Simulation summary

Compound	Space group	Case	Theory	Remark	Result
AlN	-	osmium atom occupying an aluminum lattice site (OsAl), charge +2, spin 1/2, about Cs symmetry, nucleus: Al with 4 N at 1.86 to 1.95 Å, 3.24 Å from the atom with the most spin, mean of 2 alike	PBEsol on HSE06 geometries	-	aluminum-27 nuclear quadrupole coupling eQV_zz/h 6.79 MHz; net spin within the atom's Voronoi cell 0.005 electrons
α-Al2O3	R-3c	Ca on Al's site next to interstitial H, charge +2, spin 1, about C1 symmetry, nucleus: Al with 6 O at 1.80 to 2.12 Å, 5.85 Å from the atom with the most spin	r²SCAN on HSE06 geometries	the sign means little, as η is near 1	aluminum-27 nuclear quadrupole coupling eQV_zz/h -6.17 MHz
m-ZrO₂	-	aluminum-nitrogen pair (AlZr–NO), charge -1, spin 1/2, on the O site with 3 Zr at a mean 2.09 Å, about C1 symmetry, nucleus: Al with 5 O at 1.86 to 2.10 Å and 1 N at 2.00 Å, part of the defect, 2.0 Å from the atom with the most spin	HSE	this charge is never the stable one	aluminum-27 nuclear quadrupole coupling eQV_zz/h 4.16 MHz; asymmetry parameter of the electric-field-gradient (EFG) tensor 0.34; net spin within the atom's Voronoi cell -0.004 electrons; l = 0 projected spin population in the atom's PAW sphere -0.004 electrons; Np↑ − Np↓ in the atom's PAW sphere -0.004 electrons